PBEsol gives Co diffusion along the Σ5(310)[001] symmetric tilt GB in bcc Nb (remark: the same calculation in r2SCAN missed its lab check; metastable, as the host can rebuild around the defect) a segregation energy relative to the most stable site in bulk Nb (negative = favourable) of -0.16 eV.